DFT results

With HSE06, we obtain for ordered TaGa$_{2.5}$Al$_{0.5}$ [I$\bar{4}$m2, #119] a calculated band gap of 0.00 eV.
Calculations on Mg$_2$Zn [Fddd, #70] with r2SCAN yield a shear modulus of 17 GPa and a Young's modulus of 46 GPa.
With r2SCAN, we obtain for Ti3Sn2C2 [P-3m1] a density of 6.39 g/cm³, a cohesive energy of 5.82 eV/atom and a states at Fermi level of 0.20 per eV per atom.
Calculations on the (0001) surface of NiPtGe3 [P-3m1] with r2SCAN yield an adsorption energy of whole H2S in r2SCAN of -0.19 eV.
With r2SCAN+rVV10, against HSE06's band edges, we obtain for hydrogen in an interstitial position ($\mathrm{H_{i}}$) in Be$_5$Sb$_2$Te$_4$ [Pnma, #62] a defect's deepest level, from the nearer band edge of 0.35 eV, a defect's donor level, below the conduction-band bottom of 0.61 eV and a defect's acceptor level, above the valence-band top of 0.35 eV.
With r2SCAN+rVV10, we obtain for the (0001) face of ZnNiO$_3$ [R$\bar{3}$, #148] a semilocal ionisation energy of 6.63 eV and a semilocal electron affinity of 5.39 eV.
Calculations on KGdHfO$_4$ [P$\bar{4}$2$_1$m, #113] with r2SCAN yield a density of 6.85 g/cm³, an energy above competing phases of 1 meV/atom and a cohesive energy of 6.57 eV/atom.
Calculations on Na3CuSe2 [R-3c] with r2SCAN yield a bulk modulus of 26 GPa.
With r2SCAN, we obtain for Ti$_{12}$Ni$_{36}$C [P4mm, #99] (NM calculation) a formation energy of -0.39 eV per atom.
Calculations on ThMg$_{34}$B$_{70}$ [P6/m, #175] with r2SCAN yield a volume of 9.7 Å³ per atom.
Calculations on weberite Cd$_2$Sb$_2$O$_7$ with r2SCAN+rVV10 yield a density of 7.11 g/cm³ and a cohesive energy of 4.16 eV/atom.
Calculations on CsGaSe$_2$ [C2/m, #12] with r2SCAN+rVV10 yield a volume of 33.3 Å³ per atom.